First-principles data

Cu7Pt5 (Cmmm, orthorhombic) was studied in MACE-MPA-0 (machine-learned potential), where its formation energy from the elements equals -0.11 eV/atom.

Within r²SCAN, the (100) surface of TaCo4Al3 (I4/mmm) (4.1 Å film) is found to have a net magnetic moment μ of 0.48 Bohr magnetons per atom.

Within r²SCAN+rVV10+SOC, a lead dopant on an indium site (site 1 of 2) in AlGaIn4As6 (C222, orthorhombic) (substituted fraction x = 1/8) (remark: doubtful: it includes the strain energy of another functional's geometry) is found to have a substitution energy E_sub of 1.52 eV.

A neutral missing selenium atom (site 9 of 9) in SnHf4Se9Te (Cm, monoclinic) (supercell size: 30 atoms) was studied in HSE06+D3(BJ), where its computed largest energy gap near the Fermi level equals 0.269 eV and its computed HOMO-LUMO energy gap ΔEHL equals 0.173 eV.